Computed values

compound  space group  case  method  remark  result
Lu6P3As2Bi  C2/m  -  PET-OMat-S (machine-learned potential)  without LO-TO splitting  highest Γ-point phonon frequency 290 cm-1
CH4N2O  P21212  at 2 GPa  PBEsol+D3  without LO-TO splitting  highest Γ-point phonon frequency 3382 cm-1
ordered Sn0.4Si0.2Ge0.4  R3m, no. 160  under biaxial strain of +1.2% in the (0001) plane  r²SCAN  -  mean atomic volume 27.5 Å³ per atom
fluorite-type neptunium dihydride  -  under biaxial strain of +1.6% in the (001) plane  PBEsol  not the ground state  net magnetization 1.28 μB per atom
PtSnS3Te  P3m1, no. 156  -  vdW-DF3-opt1  -  DOS within ~0.2 eV of EF 0.259 states/eV per atom
AgPd2RhMg4  R-3m, no. 166  using the Mg4RhNi2Ag cell parameters  r²SCAN  -  average nearest-neighbour interatomic distance 2.644 Å; mean Pd-site bond distance (CN = 14) 2.867 Å
MgRuNi2C  P4/mmm  -  PBEsol  -  mean atomic volume 11.4 Å³ per atom
C6H4BBrO2  C2/c, no. 15  under biaxial strain of -0.75% in the (001) plane  LDA  doubtful  harmonic average of the effective mass of holes over crystal directions 3.040 mₑ
Al2Ir3Ta  P4/mmm, no. 123  -  SG4  -  elastic stiffness c33 418.2 GPa; elastic stiffness c44 164.9 GPa; Hill-averaged Poisson ratio 0.273; polycrystalline longitudinal elastic wave velocity vl 5.399 km s⁻¹; shear sound speed (polycrystalline) 3.019 km s⁻¹; Debye temperature from elastic wave velocities 414.2 K
InCr2VB4  Pmmm, no. 47  -  HSE06  -  Debye temperature from elastic wave velocities 643.0 K
Ag2NiY3  P4/mmm, no. 123  -  r2SCAN+rVV10  doubtful: it includes the strain energy of another functional's geometry  ΔEf -0.33 eV per atom
V7Ge  I4/mmm  -  PBEsol  -  length of lattice vector a 4.192 Å; lattice parameter c 11.89 Å; density ρ 6.823 g/cm³; average nearest-neighbour interatomic distance 2.547 Å